AsBiO3 (No. 7) was studied in r²SCAN+D4, where its magnetization M equals 0.00 μB/atom.

HfMgPt2Sb2 (No. 122) was studied in r2SCAN, where its magnetization M equals 0.00 μB/atom.

CdSiTe3 (No. 162) was studied in r²SCAN+D4, where its magnetization M equals 0.00 μB/atom.

Mg2O8Si3 (No. 12) was studied in r2SCAN, where its magnetization M equals 0.00 μB/atom.